r2SCAN+rVV10 run on orthorhombic SnS in Pnma, No. 62 finished: vacuum level difference across the freestanding monolayer = 0.00 eV
r2SCAN+rVV10 run on SbAsS3 in P21/c, No. 14 finished: vacuum level difference across the freestanding monolayer = 0.00 eV